DFT results

HSE06 predicts that Ta₂Au intermetallic (space group I4/mcm, no. 140) (using the Zr₂Au cell parameters) has a calculated band gap of 0.0 eV.
PBEsol gives LaPdGe2Si (space group I4mm) (remark: without LO-TO splitting) a highest phonon wavenumber at q = 0 (without LO–TO splitting) of 347 1/cm.